Calculations on MgSrAsBr in P4/nmm, No. 129 with optB88-vdW yield a formation energy of -1.5 eV per atom.

With r2SCAN+D3(BJ), we obtain for Pt$_{3}$SnSe$_{8}$ in C2/m, No. 12 a lattice constant a of 23.15 Å, a lattice constant b of 3.746 Å, a lattice constant c of 6.482 Å, a density of 8.208 g/cm³, a mean distance to the nearest neighbour of 2.531 Å and a β of the conventional cell of 106.0 °.